DFT results

CsScSn (P4/nmm) | r²SCAN | magnetic moment: 0.0 μB per atom
Rh$_2$Si (Fm$\bar{3}$m) | r²SCAN | magnetic moment: 0.0 μB per atom
F$_{13}$KSb$_4$ (I4/m) | r2SCAN+D3 | magnetic moment: 0.0 μB per atom
WO2Cl2 (Pmn21) | r²SCAN | magnetic moment: 0.0 μB per atom
Cs2GeTeSe2 (C2/m) | r2SCAN+rVV10 | magnetic moment: 0.0 μB per atom
KO$_5$Sr$_2$Ta (Immm) | r2SCAN+rVV10 | magnetic moment: 0.0 μB per atom
BaF$_6$LuNa (P1) | r²SCAN | magnetic moment: 0.0 μB per atom
O$_3$W (Cc) | r²SCAN | magnetic moment: 0.0 μB per atom
AgIO3 (Pbca) | r2SCAN+D4 | magnetic moment: 0.0 μB per atom
F$_6$Pb$_2$Sn (I4/mmm) | r2SCAN+rVV10 | magnetic moment: 0.0 μB per atom
AcSrTl$_2$ (Fm$\bar{3}$m) | PBE | magnetic moment: 0.0 μB per atom
Cd$_4$GaPd$_3$ (I4/mcm) | r²SCAN | magnetic moment: 0.0 μB per atom
SeTeTi (P2$_1$/m) | r²SCAN | magnetic moment: 0.0 μB per atom
NaZnPS4 (I-4) | HSE06 | magnetic moment: 0.0 μB per atom
C$_2$K$_2$O$_6$Zn (R$\bar{3}$m) | r²SCAN | magnetic moment: 0.0 μB per atom
BiCLu$_2$ (P6$_3$/mmc) | r2SCAN+rVV10 | magnetic moment: 0.0 μB per atom
Ag5SbS4 (Cmc21) | HSE06 | magnetic moment: 0.0 μB per atom
B$_2$NaNbO$_6$ (Cc) | r2SCAN+rVV10 | magnetic moment: 0.0 μB per atom
Ba$_2$BeCl$_6$ (Fm$\bar{3}$m) | r2SCAN+rVV10 | magnetic moment: 0.0 μB per atom
BeSe$_2$Zn (I$\bar{4}$2d) | r²SCAN | magnetic moment: 0.0 μB per atom
Al$_2$Cu$_7$Sn (Amm2) | r²SCAN | magnetic moment: 0.0 μB per atom
YIr3GaSi (P-6m2) | r²SCAN | magnetic moment: 0.0 μB per atom
MgRh$_3$ (Imm2) | r²SCAN | magnetic moment: 0.0 μB per atom
Al$_3$B$_6$Mn$_8$ (Cmmm) | r²SCAN (remark: the magnetic order is undecided) | magnetic moment: 0.0 μB per atom
C$_3$Ge$_2$Si (Cmc2$_1$) | r²SCAN | magnetic moment: 0.0 μB per atom
Ba$_2$CdMg$_3$ (R$\bar{3}$m) | r2SCAN+rVV10 | magnetic moment: 0.0 μB per atom
La$_2$Zn (Pnma) | r²SCAN | magnetic moment: 0.0 μB per atom
Rh$_2$Tc (P6$_3$/mmc) | r²SCAN | magnetic moment: 0.0 μB per atom
N$_3$NbTi$_2$ (P$\bar{3}$m1) | r²SCAN | magnetic moment: 0.0 μB per atom
TeO2 (P21/c) | rev-vdW-DF2 | magnetic moment: 0.0 μB per atom
CsFe2As2 (I4/mmm) | PBEsol | magnetic moment: 0.0 μB per atom
Be$_2$F$_5$Li (C2) | r2SCAN+rVV10 | magnetic moment: 0.0 μB per atom